* decomposition of surface-bound H2O2 to surface-bound OOH and H on Mo(110) with 12.5 coadsorbed CO per nm², slab cell with a surface area of 1.12 nm²: harmonic transition-state theory on RPBE//rev-vdW-DF2 (remark: the barrier may be far too high, as the path may not begin at the reactant's lowest pose; any barrier to entering the layer is left out; only an estimate, as no saddle converged; may be too fast, as any rise to the separated fragments isn't counted; a reactant or product has no intact minimum) log10 of the reaction probability per collision from the gas (300 °C, if the layer doesn't block it) -17.5
* the reaction N2H4* → 2 NH2* on Ir(211) precovered with 1.8 CH2CHCH2 per nm², 1.09 nm² cell: harmonic transition-state theory on r2SCAN+rVV10//rev-vdW-DF2 (remark: the same calculation in rev-vdW-DF2 missed its lab check on clean surfaces' barriers; any barrier to entering the layer is left out) log10 of the reaction probability per collision from the gas (300 °C, if the layer doesn't block it) 0.0